formula	symmetry	system	functional	remark	electron effective mass [m_e]
ordered MoS0.5Se1.5	No. 44	-	rev-vdW-DF2	-	0.59
ordered Mg0.4Cd0.2Zn0.4O	No. 160	-	DFT (PBE)	-	0.20
K4AgAuBi2	C2/m	+1% biaxial strain in the (100) plane	PBE+D3(BJ)	-	0.25
Ga2InScO6	No. 146	-	DFT (PBEsol)	-	0.30
Ca4CsAsO3	No. 187	-	revTPSS	-	0.38
Ge3Si3N8	R-3m	+1.5% biaxial strain in the (0001) plane	RPBE	-	0.26
HfAl2SrO6	No. 123	-	DFT-LDA	-	0.54
Ba2SbF	No. 123	-	RPBE	-	0.13
ordered BiIn0.5Ga0.5O3	No. 187	pressurized to 6 GPa	DFT (PBE)	-	0.39
SnTiMg4O8	No. 10	-	DFT (PBEsol)	doubtful	2.16
PbSnMoO6	P312	-	r2SCAN meta-GGA	doubtful	0.72
Hf2SnBaO6	No. 123	-	PBE+U	doubtful	0.85
BiScO2Se	No. 107	-	DFT (PBEsol)	-	0.33
TiSiC2	No. 156	under biaxial strain of +1.2% in the (0001) plane	RPBE	doubtful	0.31
AlGa2Sc3N6	No. 8	-	DFT (PBE)	-	0.32
Al3PAs2	No. 156	-	revPBE+D3(BJ)	-	0.32